We ran LAK ΔSCF on r²SCAN geometries on a Ga atom (with a share of the trapped electrons; neighbours O at 1.94, 1.94 and 2.23 Å; H at 1.76 Å; nearest metal Ga at 2.50 Å; 1.74 Å from the defect) at an O vacancy with one H 3.0 Å away (charge -1; as H on metal; the missing O was bonded to 2 Ga and 2 Zn; the metals nearest to the vacant site are Ga at 1.1 Å, Ga at 1.7 Å, Zn at 2.5 Å, Ga at 3.2 Å and Zn at 3.4 Å) in a-GaZnO (Ga:Zn = 2:1) (remark: not checked against measurements; a learned potential made the glass; metals trap two of the electrons; includes a lasting rearrangement of the glass; without the cell's charged background, about 0.2 eV higher per unit of positive charge) and found that its Ga 2p XPS binding energy shift vs. the mean over Ga atoms in the defect-free film is -0.43 eV. When a Ga atom (with a share of the trapped electrons; neighbours O at 1.88, 1.91 and 1.94 Å; nearest metal Ga at 2.76 Å; 1.49 Å from the defect) at an O vacancy with one H 2.4 Å away (charge -1; as H on metal; the missing O was bonded to 3 Ga; the metals nearest to the vacant site are Ga at 1.5 Å, Ga at 1.7 Å, Ga at 2.1 Å, Ga at 3.1 Å and Zn at 3.4 Å) in a-GaZnO (Ga:Zn = 5:1) is calculated with r²SCAN ΔSCF (remark: not checked against measurements; a learned potential made the glass; metals trap two of the electrons; without the cell's charged background, about 0.2 eV higher per unit of positive charge), the Ga 2p XPS binding energy shift vs. the mean over Ga atoms in the defect-free film is -0.96 eV.